Simulation summary

formula; symmetry; system; functional; remark; surface energy [J/m²]
hexagonal HfN2Zr(11-20) slab; P-6m2, No. 187; 9.5 Å film; DFT-PBEsol; doubtful: it includes the strain energy of another functional's geometry; 2.8
rhombohedral As3Sn4(10-11) slab; R-3m, No. 166; 3.5 Å film; DFT-PBEsol; -; 0.7
orthorhombic AuIrNi2(110) slab; Pmmm, No. 47; 6.5 Å film; DFT-PBEsol; doubtful: it includes the strain energy of another functional's geometry; 1.9
hexagonal lanthanum oxysulfide(11-20) slab; -; 6.0 Å film; PBEsol+D3; doubtful: it includes the strain energy of another functional's geometry; 1.3
monoclinic HfZrO4 (HZO); P2_1/m, No. 11; (010) surface plane, 5.4 Å film; DFT (LDA); doubtful: it includes the strain energy of another functional's geometry; 2.2
C54 TiSi2; Fddd; (010) surface, 4.1 Å film; DFT-PBE; -; 1.9
hexagonal IrMn3(0001) slab; P6_3/mmc, No. 194; 4.0 Å film; DFT (LDA); doubtful: it includes the strain energy of another functional's geometry; 3.4
Ti2AgCu; P4mm; (110) surface, 4.5 Å film; DFT-PBE; doubtful: it includes the strain energy of another functional's geometry; 1.6